rhombohedral Co2NiIn2 [R3m] was studied in PET-OMat-S (machine-learned potential) (remark: without LO-TO splitting), where its top zone-centre optical mode equals 210 cm⁻¹.